Simulation summary

1. Al7O3N5 (No. 160): r²SCAN r2SCAN electronic dielectric constant 3.85
2. Pb3Sb8S15 (C2/c): r²SCAN r2SCAN electronic dielectric constant 9.64
3. Cd4CeSr4LiAs7 (No. 160): r²SCAN r2SCAN electronic dielectric constant 11.42
4. ordered InSe0.75S0.25 (No. 186): r²SCAN r2SCAN electronic dielectric constant 6.93
5. SnTi4PbBa2O12 (No. 25): r²SCAN r2SCAN electronic dielectric constant 5.79
6. LiAsP2S6 (No. 146): r²SCAN r2SCAN electronic dielectric constant 6.57
7. Ra2SiO4 (No. 62): r²SCAN r2SCAN electronic dielectric constant 3.37
8. Mg3P2 (No. 224): r²SCAN r2SCAN electronic dielectric constant 6.95
9. Bi2O3 (Pbca): r²SCAN r2SCAN electronic dielectric constant 5.47
10. GaAl(BO3)2 (R-3): r²SCAN r2SCAN electronic dielectric constant 3.25
11. MgNaF3 (No. 62): r²SCAN r2SCAN electronic dielectric constant 1.90
12. ScRh3O6 (R3): r²SCAN r2SCAN electronic dielectric constant 10.50
13. BeCu2SiSe4 (No. 121): r²SCAN r2SCAN electronic dielectric constant 7.90
14. Mg2W3O8 (P63mc): r²SCAN r2SCAN electronic dielectric constant 5.11
15. marcasite FeTe2 (Pnnm): r²SCAN r2SCAN electronic dielectric constant 20.01
16. AlScO3 (No. 161): r²SCAN r2SCAN electronic dielectric constant 3.91
17. calcite (CaCO3): r²SCAN r2SCAN electronic dielectric constant 2.63 [experiment: electronic permittivity 2.683 (calcite, in the basal plane, extrapolated from visible refractive index, refractive index dispersion)]
18. HgNa2Cl4 (No. 65): r²SCAN r2SCAN electronic dielectric constant 2.95
19. ordered Hg0.5Cd0.5O (No. 166): r²SCAN r2SCAN electronic dielectric constant 4.94
20. double perovskite WMgBa2O6 (No. 225): r²SCAN r2SCAN electronic dielectric constant 4.22
21. KNa3Li4O8 (No. 164): r²SCAN r2SCAN electronic dielectric constant 2.55
22. AlTeBr (Pbca): r²SCAN r2SCAN electronic dielectric constant 4.76
23. ordered In0.25Al0.75Sb (No. 215): r²SCAN r2SCAN electronic dielectric constant 11.00
24. MgNaCl3 (No. 62): r²SCAN r2SCAN electronic dielectric constant 2.74
25. LiMgAlF6 (P42nm): r²SCAN r2SCAN electronic dielectric constant 1.96
26. SnNaCl3 (No. 161): r²SCAN r2SCAN electronic dielectric constant 3.29
27. NbNaKOF5 (No. 33): r²SCAN r2SCAN electronic dielectric constant 2.12
28. KVCl6 (R-3): r²SCAN r2SCAN electronic dielectric constant 5.50
29. Ga6Ca5O14 (No. 36): r²SCAN r2SCAN electronic dielectric constant 3.23
30. TeS (P3221): r²SCAN r2SCAN electronic dielectric constant 10.32
31. Ti8Hg6PbSrO24 (No. 146): r²SCAN r2SCAN electronic dielectric constant 6.21
32. Ag2MgTe2 (P-3m1): r²SCAN r2SCAN electronic dielectric constant 9.95